DFT results

Cr2Nb2C3Sn (space group P63/mmc, no. 194) / DFT-PBE / lattice parameter along the a axis 3.141 Å / c-axis lattice parameter 23.16 Å
rutile iridium oxide, -1.5% uniaxial strain along [001] / DFT-PBEsol / lattice parameter along the a axis 4.492 Å / c-axis lattice parameter 3.103 Å / calculated density 11.89 g/cc / mean distance to the closest neighbouring atom 1.951 Å / smallest first-neighbour distance of oxygen 1.951 Å / maximum first-shell bond length around oxygen 1.977 Å [experimental value: unstrained IrO2 (rutile, P42/mnm): a = 4.51, c = 3.15 Å; unstrained IrO2 (tetragonal, P42/mnm): density 11.66 g/cm³]
Pb2SSe (space group Amm2) / rev-vdW-DF2 / lattice parameter along the a axis 4.384 Å / b lattice parameter 4.218 Å / c-axis lattice parameter 11.86 Å / calculated density 7.959 g/cc / mean distance to the closest neighbouring atom 2.774 Å / minimum pair distance r_min around Pb sites 2.707 Å
Sn3Ge4C (space group P3m1, no. 156) / DFT-PBE / lattice parameter along the a axis 4.097 Å / c-axis lattice parameter 13.67 Å / calculated density 5.503 g/cc / mean distance to the closest neighbouring atom 2.415 Å / smallest first-neighbour distance of germanium 2.037 Å / maximum first-shell bond length around germanium 2.696 Å